1. defect-free fcc Cu, uniaxial tension normal to (320) at 0 K, lateral lattice fixed, no shear, minimal cell (slip suppressed): r2SCAN meta-GGA (remark: not checked against measurements) ideal strength in tension, taken as the highest normal stress 22.1 GPa